With rev-vdW-DF2, we obtain for CHCHCHCCCO/Ru(101̄1) (remark: this method missed its lab check) a formation energy taking CH₄(g), H₂O(g) and H₂(g) as reference states of 5.56 eV.
With r2SCAN+rVV10//rev-vdW-DF2, we obtain for the C(CH₂CH₃)CH₂CH₂CHCH ring adsorbed on Rh(211) (remark: the same calculation in rev-vdW-DF2 missed its lab check; the slab's lower magnetic state isn't used) an E_f (vs. CH₄(g), H₂(g)) of 4.52 eV.
With RPBE//rev-vdW-DF2, we obtain for AlHCp adsorbed on Al/Rh-terminated RhAl(110) (remark: the same calculation in rev-vdW-DF2 missed its lab check; some starts fell apart, so it may be short-lived) a formation energy referenced to solid Al and gas-phase CH₄ and H₂ of 5.74 eV.
Calculations on BHN(CH3)2 adsorbed on Mo(110) with optB88-vdW//rev-vdW-DF2 (remark: the same calculation in rev-vdW-DF2 missed its lab check) yield an energy of formation from BH₃(g), NH₃(g), CH₄(g) and H₂(g) of -1.47 eV.
Calculations on CHCHCH/Ni(111) with rev-vdW-DF2 (remark: this method missed its lab check) yield an E_f (vs. CH₄(g), H₂(g)) of 2.96 eV.
Calculations on Mo(HBr)(NH₂)Br₃ bound to the (001) face of β-Mo₂N terminated by both molybdenum and nitrogen with r2SCAN+rVV10//rev-vdW-DF2 (remark: the same calculation in rev-vdW-DF2 missed its lab check; may include the slab's own magnetism; some starts fell apart, so it may be short-lived) yield a ΔE_form (ref. Mo(s), HBr(g), NH₃(g), H₂(g)) of -7.46 eV.
With RPBE//rev-vdW-DF2, we obtain for Ti(NH2)(HI) adsorbed on N/Ti-terminated TiN(100) (remark: the same calculation in rev-vdW-DF2 missed its lab check; some starts fell apart, so it may be short-lived) a ΔE_form (ref. Ti(s), HI(g), NH₃(g), H₂(g)) of 0.44 eV.
Calculations on interstitial F in non-crystalline In₂O₃ (at a site where it rests at charge -1 as a fluoride ion, with F bonded to In at 2.21 Å, In at 2.34 Å, Fermi level at the conduction band minimum, against ½F2) with HSE06 (remark: a learned potential made the glass; not checked against measurements; one site in one model) yield a formation energy in charge state -1 of -2.60 eV.
Calculations on interstitial O in amorphous In-Zn-O with an In/Zn atomic ratio of 1/3 (at a site where it rests at charge 0 as a peroxide ion, with O bonded to Zn at 2.07 Å, In at 2.28 Å, In at 2.41 Å, and O bonded to Zn at 2.05 Å, Zn at 2.10 Å, In at 2.22 Å, Fermi level at the conduction band minimum, against ½O2) with HISS (remark: a learned potential made the glass; not checked against measurements, and a related check on crystals missed; one site in one model) yield a formation energy in charge state -2 of -1.71 eV.
Calculations on interstitial O₂ in low-density a-InGaZnO₄ (5.53 g/cm³) (at a site beside a void where it rests at charge 0 as a triplet O2 molecule, with O bonded to no metal, and O bonded to no metal, Fermi level at the conduction band minimum, against O2 gas) with r²SCAN (remark: a learned potential made the glass; not checked against measurements, and a related check on crystals missed; without dispersion; one site in one model) yield a formation energy in charge state 0 of 0.25 eV and a formation energy in charge state -2 of -0.60 eV.
Calculations on SiHF₂ on MnP-type RhSi(011), Si-terminated, in the b < a < c axis setting with r2SCAN+rVV10//rev-vdW-DF2 (remark: the same calculation in rev-vdW-DF2 missed its lab check) yield a formation energy taking HF(g), SiH₄(g) and H₂(g) as reference states of -3.94 eV.
Calculations on Ti(CH3CH(CH3)O)3(CH3C(CH3)O) adsorbed on Al-terminated γ-TiAl(110) with optB88-vdW//rev-vdW-DF2 (remark: the same calculation in rev-vdW-DF2 missed its lab check) yield a ΔE_form (ref. Ti(s), CH₄(g), H₂O(g), H₂(g)) of 1.03 eV.
With HSE06, we obtain for an interstitial O2 molecule in amorphous In-Ga-Zn oxide (In:Ga:Zn = 4:2:3) (mean over sites beside voids, Fermi level at the conduction band minimum, against O2 gas) (remark: a learned potential made the glass; not checked against measurements, and a related check on crystals missed; without dispersion) a formation energy in charge state -1 of 0.61 eV, a formation energy in charge state -2 of 0.33 eV and a formation energy in charge state 0 of 1.38 eV.
Calculations on CCHCHC adsorbed on Ir(211) with rev-vdW-DF2 (remark: this method missed its lab check) yield an E_f (vs. CH₄(g), H₂(g)) of 3.72 eV.
With optB88-vdW//rev-vdW-DF2, we obtain for Al(N(CH3)3) adsorbed on Al-terminated RuAl(100) (remark: the same calculation in rev-vdW-DF2 missed its lab check) a ΔE_form (ref. Al(s), CH₄(g), NH₃(g), H₂(g)) of 2.73 eV.
Calculations on SiH2N(CH3)2 adsorbed on Si-terminated C49-TiSi2(021) (axes a < c < b) with r2SCAN+rVV10//rev-vdW-DF2 (remark: the same calculation in rev-vdW-DF2 missed its lab check) yield an energy of formation from CH₄(g), NH₃(g), SiH₄(g) and H₂(g) of 0.52 eV.